{"compound": "non-crystalline HfO2 carrying 6.7 OH per nm² of surface", "system": "surface O atom (bonded to 3 Hf; 3.9 Å below the adsorbate-free surface's top heavy atom) beside intact adsorbed Hf(NMe2)4, coverage 0.84 per nm²", "method": "r2SCAN+rVV10", "remark": "one small patch, and a learned potential made the glass; at best metastable, as a reacted form is lower; a bond of the surface opens", "shortest O–Hf bond length [Å]": 1.99, "longest O–Hf bond [Å]": 2.17}